When neutral Se on the Te site (SeTe) in PtSeTe in P3m1, #156 (27-atom supercell) is calculated with GGA-PBEsol (remark: doubtful), the N(E) within ~0.4 eV of EF is 0.324 states/eV per atom. We ran GGA-PBEsol on a neutral Ta vacancy in Ta in Im-3m (32-atom cell) and found that its N(E) within ~0.4 eV of EF is 1.203 states/eV per atom. When Zn replacing Mg (ZnMg) in MgAl3 in Cmmm, #65 (1 of 8 replaced) is calculated with GGA-PBEsol (remark: doubtful), the N(E) within ~0.4 eV of EF is 0.348 states/eV per atom. When Cl replacing Se (ClSe) (next to 1 Hf and 2 Ta) in a sheet of HfTaSe4 (-3% in-plane biaxial strain, 4.17% Cl doping) is calculated with r²SCAN, the N(E) within ~0.4 eV of EF is 0.237 states/eV per atom. We ran GGA-PBEsol on Zr replacing Ti (ZrTi) in HfTiGe2Si2 in F222, #22 (1 of 6 replaced) and found that its N(E) within ~0.4 eV of EF is 0.349 states/eV per atom. We ran GGA-PBEsol on In replacing Si (InSi) (site 2 of 4) in ordered Zr0.75Ti0.25Si in Pm, #6 (1 of 16 replaced) and found that its N(E) within ~0.4 eV of EF is 0.365 states/eV per atom. When Zr replacing Ti (ZrTi) in TiNbB2 in Amm2, #38 (1 of 7 replaced) is calculated with r²SCAN, the N(E) within ~0.4 eV of EF is 0.378 states/eV per atom. We ran optB88-vdW on neutral Ge on the Pd site (GePd) in Heusler LiPd2Ge (32-atom supercell) and found that its N(E) within ~0.4 eV of EF is 0.389 states/eV per atom.